{"compound": "wurtzite GaN", "space_group": "P63mc", "system": "Mn on Ga's site, net spin 4 μB at charge 0 and 5 μB at charge -1", "method": "HISS", "remark": "such values missed their lab check", "Eem^vert (e⁻ capture, initial q = 0) [eV]": 1.56, "optical ionization energy (vertical) for electron detrapping from charge -1 [eV]": 3.08, "vertical emission energy for radiative hole capture at charge state -1 [eV]": 0.98, "optical ionization energy (vertical) for hole detrapping from charge 0 [eV]": 2.49}
{"compound": "baddeleyite-type hafnium dioxide", "system": "vacancy–Nb complex (VO–NbHf), O site in a shell of 4 Hf, mean radius 2.20 Å, charge states +1 and 0 with net moments of 0 μB and 1 μB respectively", "method": "DFT (r2SCAN)", "remark": "the host also self-traps holes; such energies were too low in their lab check", "vertical emission energy for radiative hole capture at charge state 0 [eV]": 2.39, "optical ionization energy (vertical) for hole detrapping from charge +1 [eV]": 3.97}
{"compound": "β-Si3N4", "space_group": "P63/m", "system": "P on N's site, on the N site with 3 Si neighbours at a mean 1.74 Å, net spin 1 μB at charge +1 and 0 μB at charge 0, in a metastable form at charge +1", "method": "hybrid DFT (HSE06)", "remark": "one charge is never the lowest (negative U); such energies were too low in their lab check", "Eem^vert (e⁻ capture, initial q = +1) [eV]": 3.82, "optical ionization energy (vertical) for hole detrapping from charge +1 [eV]": 1.95}
{"compound": "monoclinic zirconium oxide", "system": "Rh substitutional on Zr (RhZr), spin state with total moment 1 μB for defect charge -4 and 0 μB for defect charge -5, metastable form of the defect at charge -4", "method": "DFT (r2SCAN)", "remark": "one charge is never the lowest (negative U); it has rearranged away from the named sites; a lower electronic state was found; the host also self-traps holes; such energies were too low in their lab check", "vertical emission energy for radiative hole capture at charge state -5 [eV]": 2.66}
{"compound": "4H-carborundum", "system": "Co substitutional on Si (CoSi), h configuration on the Si sublattice, M(q = +1) = 0 μ_B, M(q = 0) = 1 μ_B", "method": "DFT (r2SCAN)", "remark": "such energies were too low in their lab check", "Eem^vert (e⁻ capture, initial q = +1) [eV]": 1.50, "optical ionization energy (vertical) for electron detrapping from charge 0 [eV]": 2.12, "vertical emission energy for radiative hole capture at charge state 0 [eV]": 0.48, "optical ionization energy (vertical) for hole detrapping from charge +1 [eV]": 1.11}
{"compound": "elemental silicon-I", "system": "Te substitutional (TeSi), total magnetic moment 1 μB for q = +1 and 0 μB for q = 0", "method": "DD-r2SCAN", "remark": "such values missed their lab check", "Eem^vert (e⁻ capture, initial q = +1) [eV]": 0.16, "optical ionization energy (vertical) for electron detrapping from charge 0 [eV]": 0.19, "vertical emission energy for radiative hole capture at charge state 0 [eV]": 0.95, "optical ionization energy (vertical) for hole detrapping from charge +1 [eV]": 0.98}
{"compound": "cubic diamond (carbon)", "system": "Cu substitutional (CuC), total magnetic moment 2 μB for q = +1 and 3 μB for q = 0", "method": "DD-r2SCAN", "remark": "the spin is unsure; such values missed their lab check", "Eem^vert (e⁻ capture, initial q = +1) [eV]": 4.49, "optical ionization energy (vertical) for electron detrapping from charge 0 [eV]": 4.84, "vertical emission energy for radiative hole capture at charge state 0 [eV]": 0.75, "optical ionization energy (vertical) for hole detrapping from charge +1 [eV]": 1.09}
{"compound": "diamond-cubic germanium", "space_group": "Fd-3m, cubic", "system": "Rh substitutional (RhGe), total magnetic moment 1 μB for q = 0 and 0 μB for q = -1", "method": "DD-r2SCAN", "remark": "such values missed their lab check", "Eem^vert (e⁻ capture, initial q = 0) [eV]": 0.09, "optical ionization energy (vertical) for electron detrapping from charge -1 [eV]": 0.41, "vertical emission energy for radiative hole capture at charge state -1 [eV]": 0.29, "optical ionization energy (vertical) for hole detrapping from charge 0 [eV]": 0.61}
{"compound": "wurtzite aluminium nitride", "system": "Ge substitutional on N (GeN), total magnetic moment 2 μB for q = +1 and 1 μB for q = 0", "method": "DFT (r2SCAN)", "remark": "such energies were too low in their lab check", "Eem^vert (e⁻ capture, initial q = +1) [eV]": 2.34, "optical ionization energy (vertical) for electron detrapping from charge 0 [eV]": 3.83, "vertical emission energy for radiative hole capture at charge state 0 [eV]": 1.08, "optical ionization energy (vertical) for hole detrapping from charge +1 [eV]": 2.57}
{"compound": "quartz (silicon dioxide)", "space_group": "P3221, trigonal", "system": "Si-site vacancy (VSi), spin state with total moment 1 μB for defect charge -1 and 0 μB for defect charge -2, metastable form of the defect at charge -2", "method": "DFT (r2SCAN)", "remark": "one charge is never the lowest (negative U); such energies were too low in their lab check", "Eem^vert (e⁻ capture, initial q = -1) [eV]": 1.93, "optical ionization energy (vertical) for electron detrapping from charge -2 [eV]": 4.22, "vertical emission energy for radiative hole capture at charge state -2 [eV]": 2.39, "optical ionization energy (vertical) for hole detrapping from charge -1 [eV]": 4.68}
{"compound": "alpha-Al2O3", "space_group": "R-3c", "system": "interstitial Rh, net spin 0 μB at charge +3 and 1 μB at charge +2, in a metastable form at charge +2", "method": "HISS", "remark": "such values missed their lab check", "Eem^vert (e⁻ capture, initial q = +3) [eV]": 3.52, "optical ionization energy (vertical) for electron detrapping from charge +2 [eV]": 6.92, "vertical emission energy for radiative hole capture at charge state +2 [eV]": 2.53, "optical ionization energy (vertical) for hole detrapping from charge +3 [eV]": 5.93}